crystal & symmetry & system & method & remark & surface energy per unit area [J/m2] \\
\hline
Hf2TiCrN4 & I-4m2 & (100) surface, 8.8 Å film & HSE06 & doubtful: it includes the strain energy of another functional's geometry & 1.07 \\
CuNi8 (110) & I4/mmm & thickness t = 20.8 Å & SOGGA & doubtful: it includes the strain energy of another functional's geometry & 2.80 \\
BaSr2CrF8 & P-1 & (110) surface, 10.6 Å film & MS1 & doubtful: it includes the strain energy of another functional's geometry & 0.30 \\
As4Cd2GeSn (100) & I-4 & thickness t = 15.1 Å & r2SCAN & - & 0.66 \\
Cu8Fe (100) & I4/mmm & thickness t = 7.6 Å & r2SCAN & not the ground state & 1.83 \\
Ag4Se4Si (010) & Cm & thickness t = 13.2 Å & r2SCAN & - & 0.26 \\
Mg2Pd3Sb (10-10) & P-3m1 & thickness t = 11.7 Å & r2SCAN & - & 1.10 \\
CuSr (11-20) & R-3m & thickness t = 6.4 Å & PBEsol & - & 0.70 \\